HSE06 (relaxed in HSE06) run on nitrogen substituting for oxygen in amorphous InGaZnO4 with a low density of 5.24 g/cm³, site: O, original coordination: 2 Zn (2.02, 2.04 Å) + 2 In (2.22, 2.23 Å), Fermi level: CBM, reference states: ½N2 and ½O2 (remark: a learned potential made the glass; not checked against measurements, and a related check on crystals missed; one site in one model) finished: ΔE_f (charge 0) = 4.82 eV, ΔE_f (charge -1) = 3.51 eV
r2SCAN+rVV10//rev-vdW-DF2 run on CH2N(CH2)NH2 adsorbed on the Cu (111) facet (remark: the same calculation in rev-vdW-DF2 missed its lab check) finished: formation energy (gas-phase references: CH4, NH3, H2) = 4.13 eV
r2SCAN+rVV10//rev-vdW-DF2 run on MoO(N(CH3)2) adsorbed on Mo(321) (remark: the same calculation in rev-vdW-DF2 missed its lab check) finished: formation energy E_f with respect to solid molybdenum and gaseous CH4, NH3, H2O and H2 = -0.94 eV
r2SCAN+rVV10//rev-vdW-DF2 run on CH2CNC adsorbed on Ru(0001) (remark: the same calculation in rev-vdW-DF2 missed its lab check) finished: formation energy (gas-phase references: CH4, NH3, H2) = 4.14 eV
HISS run on a Si vacancy near the interface of SiO2 on Si(110), 6.7 Å into the Si from interface 1, at a site bonded to 4 Si, Fermi level at the VBM of Si, against Si (remark: one site in one model; a nearby site is lower; a lower state of another sort isn't counted; not checked against measurements) finished: ΔE_f, charge state +2 = 4.33 eV, ΔE_f, charge state -2 = 6.83 eV
RPBE//rev-vdW-DF2 run on hydrogen adatom on the (111) face of NiSi with both nickel and silicon in the terminating layer (remark: the same calculation in rev-vdW-DF2 missed its lab check) finished: formation energy E_f with respect to gaseous H2 = -0.53 eV
rev-vdW-DF2 run on CCN adsorbed on Al/Co-terminated CoAl(110) (remark: this method missed its lab check) finished: formation energy (gas-phase references: CH4, NH3, H2) = 3.86 eV
RPBE//rev-vdW-DF2 run on adsorbed SiHF2 on Co/Si-terminated CoSi2(110) (remark: the same calculation in rev-vdW-DF2 missed its lab check) finished: formation energy (gas-phase references: HF, SiH4, H2) = -2.63 eV
RPBE//rev-vdW-DF2 run on CH2C* on Si-terminated IrSi(011) (setting with b < a < c) (remark: the same calculation in rev-vdW-DF2 missed its lab check) finished: formation energy relative to CH4(g) and H2(g) = 3.06 eV
r2SCAN+rVV10//rev-vdW-DF2 run on adsorbed Hf(NH3)Br4 on Hf/N-terminated HfN(100) (remark: the same calculation in rev-vdW-DF2 missed its lab check; the program warned about an electronic state) finished: energy of formation from Hf(s), HBr(g), NH3(g) and H2(g) = -12.24 eV
DFT (r2SCAN) run on single N-for-O substitution in amorphous-phase Ga2O3, O site, originally CN = 3 with r(O–Ga) = 1.86, 1.86, 1.91 Å, E_C − E_F = 0, w.r.t. ½N2 and ½O2 (remark: a learned potential made the glass; not checked against measurements, and a related check on crystals missed; one site in one model) finished: ΔE_f (charge -1) = 3.43 eV
RPBE//rev-vdW-DF2 run on Al(hfac)(CH3) adsorbed on Rh(211), hfac: hexafluoroacetylacetonate (remark: the same calculation in rev-vdW-DF2 missed its lab check) finished: formation energy E_f with respect to solid aluminum and gaseous CH4, H2O, HF and H2 = 9.30 eV